Q: What does r2SCAN give for Al-site Cu at the [1-10] symmetric tilt Σ3 (111) grain boundary in CsCl-type IrAl (substituting on the most open Al site, one solute atom per 0.62 nm²) (remark: not checked against measurements)?
A: The segregation energy from a substitutional site in bulk IrAl (negative if bound) is 0.76 eV.